Computed values

Within r2SCAN meta-GGA, Rb2BaThO4 (P2/m) is found to have a Th NQCC (absolute value) of 4066 MHz and a highest zero-field quadrupole resonance frequency of the Th nuclei of 1209 MHz.

Ca3CuIrO6 (C2/c) was studied in r2SCAN meta-GGA, where its Cu-site μ_spin magnitude (incl. SOC) equals 0.60 Bohr magnetons.

KTlPaBr6 (P-31c) was studied in HSE06 hybrid DFT, where its calculated energy band gap equals 3.3 eV.

Within r²SCAN+SOC, PtP2 (platinum diphosphide) (Pnnm) is found to have a r2SCAN Eg w/ SOC of 0.15 eV.

Rb5SbO5 (C2) was studied in r2SCAN meta-GGA, where its bulk elastic modulus equals 29 GPa.

Within r2SCAN meta-GGA, Sc2Mg2InGa (P-6m2) is found to have a G of 45.8 GPa, a Young's modulus of 111 GPa, a Poisson's ratio of 0.22, a theoretical density of 4.27 g cm⁻³, a K of 65.3 GPa and a Ranganathan–Ostoja-Starzewski anisotropy index of 0.05.

Sc2AlSi2 (P4/mbm) was studied in r2SCAN meta-GGA, where its principal EFG component Vzz at the Sc site equals 1.86 ×10²¹ V/m², its EFG asymmetry (Sc) equals 0.58, its Sc NQCC (absolute value) equals 9.89 MHz, its highest zero-field quadrupole resonance frequency of the Sc nuclei equals 2.05 MHz, its principal EFG component Vzz at the Al site equals -0.38 ×10²¹ V/m² and its EFG asymmetry (Al) equals 0.00.

Within r2SCAN meta-GGA, Y2InSn3 (Cmmm) is found to have a lightness in the CIE L*a*b* color space of 80, an a* of 2, a b* (CIELAB color) of 0.00 and a C* (CIELAB color) of 2.

BaNiCr2O8 (R-3) was studied in r²SCAN+U, where its principal EFG component Vzz at the Ba site equals 3.10 ×10²¹ V/m², its EFG asymmetry (Ba) equals 0.00, its Ba NQCC (absolute value) equals 17.7 MHz, its highest zero-field quadrupole resonance frequency of the Ba nuclei equals 8.84 MHz, its principal EFG component Vzz at the Ni site equals 0.079 ×10²¹ V/m² and its EFG asymmetry (Ni) equals 0.00.

Within r²SCAN+U+rVV10, C7H9CoNO7 (P-1) is found to have a number of electrons in occupied 2p states per C atom of 2.4, a barycentre of the filled part of the C 2p band referenced to the valence band edge Ev of -5.47 eV, a number of electrons in occupied 2p states per O atom of 4.9 and a barycentre of the filled part of the O 2p band referenced to the valence band edge Ev of -4.07 eV.

Within r²SCAN+SOC, Ca5PbSe6 (C2/m) is found to have a magnitude of the valence-band spin splitting of 0.00 meV, a valence-band spin-splitting strength αv of 0.00 eV Å, a conduction-band spin splitting Δc of 0.00 meV and a k-linear conduction-band spin-splitting coefficient of 0.00 eV Å.

TbPt2Si2 (I4/mmm) was studied in r2SCAN meta-GGA, where its enthalpy of formation equals -1.1 eV atom⁻¹.

Ho2ReB6 (Pbam) was studied in r2SCAN meta-GGA, where its real part ε1 of the complex permittivity for 633 nm light equals 10 and its imaginary part of the dielectric function at 633 nm equals 12.

ScZrFeCo (P4mm) was studied in r2SCAN meta-GGA, where its total magnetic moment per atom equals 0.0 Bohr magnetons per atom.

Within r2SCAN meta-GGA, Y5Ir4Ge10 (P4/mbm) is found to have a number of electrons in occupied 4d states per Y atom of 2.1, an occupied Y 4d band centre relative to EF of -2.91 eV, a number of electrons in occupied 5d states per Ir atom of 8.1, an occupied Ir 5d band centre relative to EF of -3.27 eV, a number of electrons in occupied 4s states per Ge atom of 1.4 and an occupied Ge 4s band centre relative to EF of -9.01 eV.

CaAu2SiTe4 (I222) was studied in r²SCAN+rVV10, where its barycentre of the filled part of the Te 5p band referenced to the valence band edge Ev equals -2.73 eV.

NbMnRuRh (F-43m) was studied in r2SCAN meta-GGA, where its plasma energy equals 3.34 eV, its RMS Fermi velocity equals 5.83 ×10⁵ m/s, its ρ0 × λ equals 27.4 ×10⁻¹⁶ Ω m² and its spin polarisation of the current equals -2 %.

Within r²SCAN+rVV10, Nd3Se4 (I-43d) is found to have a V/N of 25 Å³ per atom.

Within r²SCAN shifted to the HSE06 gap, BaRu(BO3)2 (R-3c) is found to have a refractive index perpendicular to the c axis at 589 nm of 4.98 and a c-axis refractive index at 589 nm of 1.94.

Cs2KCeF6 (Fm-3m) was studied in r²SCAN+U, where its number of electrons in occupied 4f states per Ce atom equals 1.2, its barycentre of the filled part of the Ce 4f band referenced to the valence band edge Ev equals -0.55 eV, its number of electrons in occupied 2p states per F atom equals 5.6 and its barycentre of the filled part of the F 2p band referenced to the valence band edge Ev equals -5.44 eV.

Within r2SCAN meta-GGA, TiVN2 (P4/mmm) is found to have a plasma energy of 3.05 eV, an RMS Fermi velocity of 3.16 ×10⁵ m/s, a ρ0 × λ of 18.5 ×10⁻¹⁶ Ω m², a minimum plasma frequency of 1.41 eV, an ωp,max of 3.60 eV and a ρ × λ (best axis) of 13.6 ×10⁻¹⁶ Ω m².

Within r2SCAN meta-GGA, NaTaS3 (C2/c) is found to have an effective hole mass parallel to b of 0.62 m_0, a mh* along c of 1.1 m_0 and a mh* (⊥ bc plane) of 21 m_0.

Within r2SCAN meta-GGA, Sr5LaAg6 (Immm) is found to have a number of electrons in occupied 5d states per La atom of 2.7, an occupied La 5d band centre relative to EF of -1.55 eV, a number of electrons in occupied 4f states per La atom of 0.1, an occupied La 4f band centre relative to EF of -1.89 eV, a number of electrons in occupied 4d states per Ag atom of 9.9 and an occupied Ag 4d band centre relative to EF of -4.96 eV.

Sr3Ca3TiS8 (R-3m) was studied in r²SCAN+rVV10, where its average Bader charge of Sr equals 1.51 e, its average Bader charge of Ca equals 1.52 e, its average Bader charge of Ti equals 1.94 e and its average Bader charge of S equals -1.38 e.